When the reaction C8H18O3P* + H2O → OctPO3H2 + OH* at a full inhibitor layer of octylphosphonic acid (bound by OctPO3H2 → PC8H18O3* + ½ H2; 5.7 per nm²) on bare Ru(0001) (1.57 nm² cell) is calculated with RPBE//r2SCAN+rVV10 (remark: r2SCAN+rVV10 missed its lab check on layers' densities and losses; other bonds change too; the gaseous product is hardly bound there), the adsorbed-product state energy with respect to the isolated reactants is 2.16 eV.
When the reaction 2 PC6H6O3* → PC6H6O2* + PC6H5O3* + HO* at a full inhibitor layer of phenylphosphonic acid (bound by PhPO3H2 → PC6H6O3* + ½ H2; 4.5 per nm²) on clean TiN(100) surface (lateral cell area: 1.78 nm²) is calculated with r2SCAN+rVV10 (remark: this method missed its lab check on layers' densities and losses; other bonds change too; the products may lie far above their lowest places), the reaction energy to the adsorbed products is 1.54 eV.
We ran optB88-vdW//r2SCAN+rVV10 on the reaction [C8H17S]* + MoO2Cl2 → Cl* + [C8H17S]MoO2Cl at a full inhibitor layer of 1-octanethiol (bound by OctSH → C8H17S* + ½ H2; 5.9 per nm²), less one molecule per cell, on clean Mo(110) (lateral cell area: 1.54 nm²) (remark: not checked against measurements; the reference layer relaxed to a lower form) and found that its ΔE, separated reactants → separated products is 2.19 eV.
When the reaction O-[C3H9Si]* + AlH3(NMe3) → O-AlH2(NMe3)* + [C3H9Si]H (AlH3(NMe3) = trihydrido(trimethylamine)aluminium) at a full inhibitor layer of (dimethylamino)trimethylsilane (bound by SiMe3(NMe2) + H* → SiC3H9* + C2H7N; 0.7 per nm²) on amorphous SiO<sub>2</sub> with a methylated surface, used as a model of SiOCH, having 2.8 Si-CH<sub>3</sub> and 1.4 OH per square nanometer (lateral cell area: 1.45 nm²) is calculated with rev-vdW-DF2//r2SCAN+rVV10 (remark: not checked against measurements; one patch of a glass that a learned potential made; the slab may have a lower form), the adsorbed-product state energy with respect to the isolated reactants is -0.88 eV and the ΔE, separated reactants → separated products is -0.61 eV.
When the reaction MoCl5 → MoCl4* + Cl* at a full inhibitor layer of 3-hexyne (bound by hexyne + H* → C6H11*; 2.8 per nm²) on OH-terminated wz-CoO(0001), 5.7 bridge-bonded OH per nm², a model for cobalt's native oxide (lateral cell area: 1.40 nm²) is calculated with HSE06-D3(BJ)//r2SCAN+rVV10 (remark: not checked against measurements), the adsorbed-product state energy with respect to the isolated reactants is -0.55 eV.
We ran r2SCAN+rVV10 on the reaction MoCl5 → MoCl4* + Cl* at a full inhibitor layer of pinacolborane (bound by HBpin → BC6H12O2* + ½ H2; 2.7 per nm²), less one molecule per cell, on clean W(110) (lateral cell area: 1.48 nm²) (remark: not checked against measurements; other bonds change too) and found that its adsorbed-product state energy with respect to the isolated reactants is -7.69 eV.
We ran r2SCAN+rVV10 on the reaction [CHO2]* + HfCl4 → Cl* + [CHO2]HfCl3* at a full inhibitor layer of HCOOH (bound by HCOOH + OH* → CHO2* + H2O; 6.7 per nm²) on amorphous HfO2 with 6.7 OH per nm² (1.19 nm² cell) (remark: not checked against measurements; in the adsorbed product the ligand only bridges to the surface; one patch of a glass that a learned potential made) and found that its adsorbed-product state energy with respect to the isolated reactants is -1.31 eV.
We ran ωB97M-V//r2SCAN+rVV10 on the reaction O-[C5H13O2Si]* + HfCl4 → O-HfCl3* + [C5H13O2Si]Cl at a full inhibitor layer of trimethoxy(propyl)silane (bound by Si(nPr)(OMe)3 + H* → SiC5H13O2* + CH4O; 2.0 per nm²), less one molecule per cell, on a-WO<sub>3</sub> with 4.1 OH/nm² (W native oxide model) (lateral cell area: 1.46 nm²) (remark: not checked against measurements; one patch of a glass that a learned potential made; the by-product is still bonded) and found that its reaction energy from separated reactants to an intermediate with the byproduct still bound is 0.52 eV.
When the reaction Ru(cymene)(chd·H)* + H2 → RuH(cymene)(chd·H)* + H* (with that H on an atom that held the fragment, and then RuC16H24 leaves to the gas) on amorphous TiO<sub>2</sub> surface with 4.1 OH per nm², after Ru(cymene)(chd) adsorption via H transfer from O-H* to chd, giving O-Ru(cymene)(chd·H)* (lateral cell area: 1.46 nm²) is calculated with rev-vdW-DF2//r2SCAN+rVV10 (remark: not checked against measurements; one patch of a glass that a learned potential made), the adsorbed-product state energy with respect to the isolated reactants is 0.08 eV, the ΔE, separated reactants → separated products is 1.39 eV and the ΔE<sub>des</sub> (gaseous product) is 1.30 eV.
We ran rev-vdW-DF2//r2SCAN+rVV10 on the reaction [C7H5O2]* + HfCl4 → Cl* + [C7H5O2]HfCl3* at a full inhibitor layer of benzoic acid (bound by PhCOOH → C7H5O2* + ½ H2; 5.4 per nm²) on clean Cu(111) (lateral cell area: 1.48 nm²) (remark: not checked against measurements; a chelated product may be lower; includes a rearrangement of the surface) and found that its adsorbed-product state energy with respect to the isolated reactants is -0.41 eV.
When the reaction Si-H* + HfCp(NMe2)3 → Si-Hf(C5H5)(NMe2)2* + HNMe2 (HfCp(NMe2)3 = (cyclopentadienyl)tris(dimethylamido)hafnium) on (0001) face of beta-Si<sub>3</sub>N<sub>4</sub> carrying 6.0 silicon-hydrogen bonds and 6.0 NH groups per square nanometre (lateral cell area: 1.50 nm²) is calculated with HSE06-D3(BJ)//r2SCAN+rVV10 (remark: not checked against measurements; the gaseous product is hardly bound there), the adsorbed-product state energy with respect to the isolated reactants is 0.61 eV.
When the reaction [C6H6N]* + Ru(EtCp)2 → EtCp* + [C6H6N]Ru(EtCp) (Ru(EtCp)2 = bis(ethylcyclopentadienyl)ruthenium) at a full inhibitor layer of aniline (bound by aniline + OH* → C6H6N* + H2O; 2.7 per nm²) on amorphous MoO3 with 4.1 OH per nm² (a model of molybdenum's native oxide) (1.46 nm² cell) is calculated with HSE06-D3(BJ)//r2SCAN+rVV10 (remark: not checked against measurements; one patch of a glass that a learned potential made), the adsorbed-product state energy with respect to the isolated reactants is 1.36 eV and the ΔE, separated reactants → separated products is 2.84 eV.
We ran rev-vdW-DF2//r2SCAN+rVV10 on the reaction Ru(C5H5)* + H2 → RuH* + CpH on AlN(0001), with NH2 on three in four of the top Al atoms and NH3 on the rest, carrying the product of N-H* + RuCp2 → N-Ru(C5H5)* + CpH (lateral cell area: 1.00 nm²) (remark: not checked against measurements; the polar slab has an unscreened field; the reference surface relaxed to a lower form) and found that its adsorbed-product state energy with respect to the isolated reactants is 1.04 eV.
We ran ωB97M-V//r2SCAN+rVV10 on the reaction HfCl4 → HfCl3* + Cl* at a full inhibitor layer of aniline (bound by aniline + OH* → C6H6N* + H2O; 3.3 per nm²) on hydroxylated hexagonal La<sub>2</sub>O<sub>3</sub>(0001) (10.0 OH/nm²) (lateral cell area: 1.20 nm²) (remark: not checked against measurements; a surface atom is drawn up, over an unknown barrier; other bonds change too; the slab has a lower form; the surface has many forms, and lower ones may exist) and found that its adsorbed-product state energy with respect to the isolated reactants is -1.24 eV.
We ran optB88-vdW//r2SCAN+rVV10 on the reaction Hf(OiPr)4 → HfC12H28O4(H)* (in which the surface's Si-H bond parts, with what it took from the surface in brackets; Hf(OiPr)4 = tetraisopropoxohafnium) on dimerized Si(100)-(2×1) surface saturated with one H atom per dimer atom (lateral cell area: 2.36 nm²) (remark: not checked against measurements; other bonds change too) and found that its adsorbed-product state energy with respect to the isolated reactants is -0.68 eV.
We ran r2SCAN+rVV10 on the reaction Ru(chd)(CO)3 → Ru(CO)3* + chd* (Ru(chd)(CO)3 = tricarbonyl(1,3-cyclohexadiene)ruthenium) on clean Co(0001) (lateral cell area: 0.84 nm²) (remark: not checked against measurements) and found that its reaction energy to the adsorbed products relative to the separated reactants (annealed surface) is -2.90 eV.